First-principles data

Calculations on magnesium indium germanide (MgIn2Ge) [P4/mmm] with r2SCAN meta-GGA yield a germanium 4p occupation number per atom of 2.8 and a centre of gravity of the occupied Ge 4p states with respect to the Fermi energy of -2.98 eV.